Simulation summary

Calculations on AlCdMg3AgY3K3Se5S7 (space group P1, triclinic) with r²SCAN+rVV10 yield a K_0 of 50 GPa. With r2SCAN, we obtain for RuGd2O6 (space group P-3, trigonal) a net spin moment of 0.0 μB/atom. With r2SCAN, we obtain for La4ON (space group P4/nmm, tetragonal) (remark: the magnetic order is undecided) a site magnetic moment (max.) of 0.11 Bohr magnetons, a saturation magnetisation μ_0M_s of 0.06 T and a modulus of the electron spin polarization P(E_F) of 13 %. With r2SCAN, we obtain for Lu2Y3Ge5 (space group Cmcm) an E_form of -0.9 eV atom⁻¹. Calculations on MoNbAs2S4 (space group P21/c, monoclinic) with r2SCAN yield a net spin moment of 0.0 μB/atom. With r2SCAN, we obtain for the (11-1) surface of MgHf4N2S4 (space group P2/m) a work function φ of 3.9 eV. Calculations on Ag4Hg4V3O16As (space group Pm, monoclinic) with r2SCAN yield an E_form of -1.3 eV atom⁻¹. Calculations on Hf6CsN8 (space group P-3m1, trigonal) with r²SCAN+rVV10 yield a density ρ of 9.59 g/cm³, an energy relative to the most stable decomposition products of 35 meV per atom, a cohesive energy of 7.07 eV atom⁻¹ and a total DOS at the Fermi energy of 0.17 per eV per atom.